Formula, System, Method, Remark, ²⁹Si isotropic hyperfine coupling constant [MHz], ²⁹Si anisotropic hyperfine parameter b (with A∥ = a + 2b) [MHz]
Si, "Te at a substitutional site, charge +1, spin 1/2, about Td symmetry, nucleus: Si with 4 Si at 2.36 Å, 5.91 Å from the atom with the most spin, mean of 12 alike", DD-PBE0 on HSE06 geometries, "probably depends on the cell's size; sensitive to the k-mesh; rough, as it's sensitive to the k-mesh; the isotropic part lacks core polarization", -4.75, -0.15
beta-SiC, "native Si interstitial, 3C polytype, charge +1, spin 1/2, about Cs symmetry, nucleus: Si with 3 C at 1.75 to 1.95 Å and 4 Si at 2.14 to 2.48 Å, part of the defect and with the most spin", HSE06, this charge is never the stable one; the state is in doubt; the isotropic part lacks core polarization, -582, -47.9